Computed values

bare Al(111), surface Al atom (bonded to 9 Al, and to C of the adsorbate; 0.3 Å above the adsorbate-free surface's top heavy atom) beside intact adsorbed hexafluorobutadiene, coverage 0.91 per nm² by r2SCAN+rVV10 (remark: at best metastable, as a reacted form is lower) => shortest bond length Al-Al 2.83 Å, longest bond length Al-Al 3.01 Å, bond length Al-C (to the adsorbate) 2.10 Å